With HSE06@PBE, we obtain for lithium zinc antimonide (space group P6_3mc) (uniaxially strained by -1.2% along [010]) a theoretical direct gap E_g,dir of 1.161 eV.